cubic Cu6GeWSe8 (space group F-43m, no. 216) by r²SCAN -> average volume per atom 21.7 Å³/atom
monoclinic PdCoNiAuIn6 (space group Pm, no. 6), (001) plane strained biaxially by -1.5% by GGA-PBEsol (remark: doubtful) -> strain energy 4.925 meV/atom
tetragonal LiAgCrO4 (space group I-4, no. 82), +2.4% uniaxial deformation along [001] by GGA-PBEsol -> strong-absorption onset (α = 10 μm⁻¹) 1.852 eV, R at 589 nm 31.61 %, refractive index at 589 nm 3.137, extinction coefficient k at 589 nm 1.111, refractive index at 193 nm 1.757, extinction coefficient k at 193 nm 0.996
Lu3TiO (space group Pm-3m) by SevenNet-0 (machine-learned potential) -> E_form -1.09 eV/atom
tetragonal ordered Cd0.2Hg0.8Te (space group I-4, no. 82) by HSE -> average volume per atom 35.3 Å³/atom
Zr4NiPt3Ge4 (space group Pm) by PET-OMat-S (machine-learned potential) -> minimum optical phonon frequency ω_min at the Γ point (imaginary modes negative) 69.66 1/cm
Ag2CdSnS2Se2 (space group P1) by WC (remark: doubtful: it includes the strain energy of another functional's geometry) -> E_form -0.22 eV/atom
trigonal Sn3Br2I4 (space group P-3m1, no. 164), at 2 gigapascals by HSE -> theoretical band gap 2.04 eV